Simulation summary

At the N12 level, monoclinic Ru3Ag2Co2 intermetallic [C2/m] (remark: doubtful: it includes the strain energy of another functional's geometry) shows an energy of formation of 0.38 eV per atom. According to r2SCAN, V3W3Sb2 [R32] has an energy of formation of 0.04 eV per atom. According to OFR2, AlMoIrRh [Pmmm] has an energy of formation of -0.28 eV per atom. At the HSE06 level, orthorhombic Au4Ag3 intermetallic [Immm] shows an energy of formation of -0.06 eV per atom. According to PBEsol, Na2BeGeAs2 [P3m1] has an energy of formation of -0.31 eV per atom. At the r2SCAN+D4 level, monoclinic C18H10S2 [P21/c] shows an energy of formation of -0.03 eV per atom. According to rMS-RPBEl, Ni5InAs [P4/mmm] has an energy of formation of -0.18 eV per atom. According to MACE-MPA-0 (machine-learned potential), orthorhombic BaNb6O16 (barium niobium oxide) [Amm2] has an energy of formation of -2.78 eV per atom.